Simulation summary

Crystal; Case; Method; Remark; Magnitude of the electrostatic potential step across a lone MoSSe layer on this lattice [V]; Electrostatic potential step change (top − bottom, in vacuum) [mV]; Switchable P_2D (half the absolute change in vertical dipole per area) [pC/m]; Interlayer binding energy (in AbA BcB stacking) [meV/Å²]; Sliding barrier (out of AbA BcB stacking) [meV per unit cell]; Sliding barrier per area (out of AbA BcB stacking) [meV/Å²]
bilayer of MoSSe (S-Mo-Se from the bottom) sliding from AbA BcB to AbA CaC stacking; stacking order: bottom → top, anions: uppercase; r2SCAN+rVV10; not checked against measurements; 0.741; 106.7; 0.472; 21.79; 17.75; 1.958